Calculated properties

Crystal	Symmetry	Case	Functional	Remark	Result
CuInSn	#11	-	PBEsol	-	computed bandgap energy 0.0 eV
OSc₂Zn	#160	-	r2SCAN	-	ρ 4.617 g/cm3; average nearest-neighbor distance 2.389 Å; cell parameter a 3.180 Å; c-axis length 21.11 Å; avg. NN distance at the Zn site (12 neighbors) 3.044 Å
Al₃Bi₃CsH₃K₂	#146	-	PBEsol	doubtful	average high-frequency dielectric constant 9.919; direction-averaged n(0) 3.149
Si₂ZnZr₂	#15	-	revTPSS	doubtful: it includes the strain energy of another functional's geometry	ΔH_f -0.9 eV per atom
chalcopyrite As₂MgSi	-	shear strain of +1.8% between the [001] and [100] directions	PBEsol	doubtful	average high-frequency dielectric constant 10.28; direction-averaged n(0) 3.207
As₄BGaIn₂	#156	-	HSE06	-	V/N 23 Å3/atom
Al₂NiPt	#123	uniaxial [001] strain of -0.8%	rVV10	without LO-TO splitting	highest optical phonon frequency at Γ 323 cm⁻¹
BiGeO₅Sb	#8	-	r2SCAN+D3(BJ)	doubtful: it includes the strain energy of another functional's geometry	formation energy referenced to the Cmc21 phases of Bi₂GeO₅ and Sb₂GeO₅ 6.157 meV per atom
AlCNSi	#156	-	PBEsol+D3	doubtful: it includes the strain energy of another functional's geometry	ΔH_f -0.9 eV per atom
MoV₄	#166	pressure: 12 GPa	HSE06	doubtful: the k-mesh, or the interpolation on it, may be too coarse	lowest ω_opt(Γ) (< 0 if imaginary) 212.0 cm⁻¹
Ba4SiGe	R-3m	-	r2SCAN	-	G_VRH 11.67 GPa; Hill-averaged Young's modulus 29.85 GPa; single-crystal elastic constant C11 37.16 GPa; single-crystal elastic constant C12 13.14 GPa; single-crystal elastic constant C13 17.17 GPa
MgS₂SeSn₂	#71	fixed MgPb₂S₂Se cell	r2SCAN	-	average nearest-neighbor distance 2.818 Å; avg. NN distance at the Sn site (6 neighbors) 2.981 Å
As₂In₅PSb₂	#44	-	r2SCAN	without LO-TO splitting	highest optical phonon frequency at Γ 307 cm⁻¹
CrIr₂	#12	-	MACE-MPA-0 (machine-learned potential)	-	bulk modulus B_0 306 GPa
Al3Au4Sn	Im-3m	-	PET-OMat-S (machine-learned potential)	-	ΔH_f -0.1 eV per atom
Ga₂MgS₂SeTe	#1	-	r2SCAN	-	average high-frequency dielectric constant 5.791; direction-averaged n(0) 2.406
Cd₃Hg₂S₅	#160	fixed Hg₂Zn₃S₅ cell	HSE06	-	computed lowest direct bandgap 1.492 eV
Heusler Pd₂SnY	-	-	r2SCAN+SOC	-	DOS within ~0.2 eV of E_F 0.477 states/eV per atom; mean carrier speed at the Fermi energy 5.374 10⁵ m/s
CuPt₇	#225	-	PBEsol	-	room-temperature resistivity 8 uOhm cm
L10 AuCu	-	-	HISS+SOC	without LO-TO splitting	highest optical phonon frequency at Γ 189 cm⁻¹
BeCd2Zn5Se8	R3m	-	MACE-MPA-0 (machine-learned potential)	without LO-TO splitting	highest optical phonon frequency at Γ 514 cm⁻¹
KNbSe₃	#148	-	r2SCAN+D3(BJ)	doubtful	electron effective mass m* 2.64 m_0
TlSbCl6	C2/m	-	r2SCAN	without LO-TO splitting	highest optical phonon frequency at Γ 345 cm⁻¹
Au2ZnSnS4	I-42m	-	vdW-DF3-opt2	-	V/N 23 Å3/atom